Computed values

Formula	System	Method	Remark	E$_{des}$ of the etch product [eV]
clean β-Ga$_2$O$_3$(010) surface	reaction GaCl3(PEt3)* + 3 H* (on O) → Ga vacancy holding 3 H + GaCl3(PEt3)(g) at a top Ga atom (originally bonded to 3 O), A = 1.37 nm² per surface cell	rev-vdW-DF2//r2SCAN+rVV10	not checked against measurements; a state may be metastable; the surface is metastable, as it has a lower form	2.68
α-AlF$_3$(11-20) surface	reaction Al(Me2amd)3* → Al vacancy + Al(Me2amd)3(g) (Me2amd = N,N'-dimethylacetamidinate) at a top Al atom (originally bonded to 5 F), A = 1.39 nm² per surface cell	r2SCAN+rVV10	not checked against measurements; a state may be metastable	4.97
clean h-La$_2$O$_3$(0001)	reaction LaCl3(NH3)2* + 3 H* (on O) → La vacancy holding 3 H + LaCl3(NH3)2(g) at a top La atom (originally bonded to 6 O), A = 1.20 nm² per surface cell	HSE06-D3(BJ)//r2SCAN+rVV10	not checked against measurements; a state may be metastable	4.52
HfO$_2$(-111) (monoclinic, fluorinated surface, 18.3 F/nm²)	reaction Hf(N2H4)2* + 4 F* → Hf vacancy + HfF4(N2H4)2(g) at a top Hf atom (originally bonded to 6 F; already out on the surface, 6.3 Å from its lattice site), reconstructed surface, 1.31 nm² cell	ωB97M-V//r2SCAN+rVV10	not checked against measurements; the surface has many rebuilt forms, and lower ones may exist; the surface is metastable, as it has a lower form	3.61